DFT results

Task: estimate the DD-PBE0 on HSE06 geometries result for the O-Zr pair (O_i–Zr_Hf) in polar orthorhombic hafnium oxide [Pca21] (charge -1, spin 1/2, about C1 symmetry, nucleus: Hf with 7 O at 2.05 to 2.22 Å, 2.07 Å from the atom with the most spin) (remark: this charge is never the stable one; the electron may be partly the host's own; the isotropic part lacks core polarization).
Answer: isotropic ¹⁷⁷Hf hyperfine coupling a -11.4 MHz and axial ¹⁷⁷Hf hyperfine coupling b (A∥ = a + 2b) -0.44 MHz